{"compound": "Ca3In3Sn2 (001) surface", "space_group": "Cmcm", "system": "16.3 Å film", "method": "HSE06 hybrid DFT", "work function Φ [eV]": 3.86}
{"compound": "NbVS5", "space_group": "P21/m", "system": "two-dimensional structure, 1 layer", "method": "r2SCAN+D3(BJ)", "work function Φ [eV]": 4.94}
{"compound": "Pt6Ni5P (001) surface", "space_group": "Immm", "system": "11.5 Å film", "method": "HSE06 hybrid DFT", "remark": "doubtful: the run may have ended in a false, metastable or unconverged electronic or spin state", "work function Φ [eV]": 4.91}
{"compound": "ScZrIn", "space_group": "P63/mmc", "system": "(10-10) surface, 17.3 Å film", "method": "HSE06 hybrid DFT", "work function Φ [eV]": 3.61}
{"compound": "Pt5NiGe3 (010) surface", "space_group": "Amm2", "system": "11.5 Å film", "method": "DFT (PBEsol)", "work function Φ [eV]": 5.11}
{"compound": "V3AsN (110) surface", "space_group": "Cmcm", "system": "8.8 Å film", "method": "DFT (PBEsol)", "work function Φ [eV]": 3.95}
{"compound": "RhNi3Si2 (010) surface", "space_group": "Pmc21", "system": "13.8 Å film", "method": "r2SCAN meta-GGA", "work function Φ [eV]": 4.64}
{"compound": "CaNi2Ga2", "system": "(100)-oriented film, about 8 Å thick", "method": "r2SCAN meta-GGA", "work function Φ [eV]": 3.94}
{"compound": "Ni3Sb (100) surface", "space_group": "I4/mmm", "system": "7.3 Å film", "method": "HSE06 hybrid DFT", "work function Φ [eV]": 4.61}
{"compound": "PdAl4Si (11-20) surface", "space_group": "R-3m", "system": "8.5 Å film", "method": "mTASK", "work function Φ [eV]": 4.18}
{"compound": "LaNiAs2 (100) surface", "space_group": "P4/nmm", "system": "9.9 Å film", "method": "r2SCAN meta-GGA", "work function Φ [eV]": 3.74}
{"compound": "MgLaAgSi2", "space_group": "I-4m2", "system": "(100) surface, 6.4 Å film", "method": "DFT (PBEsol)", "work function Φ [eV]": 3.92}